[r²SCAN+rVV10] isolated Pt_ad on Cu(100) (biaxial tension, ε = 3%): nearest-neighbor Cu distance at the saddle point of the minimum-barrier hop = 2.33 angstrom, height above the topmost atom of the clean surface at the saddle point of the lowest-barrier hop = 1.67 angstrom, q_Bader at the saddle point of the easiest hop = -0.52 e, size of the adatom's Hirshfeld spin moment at the activated state of the easiest hop = 0.00 μB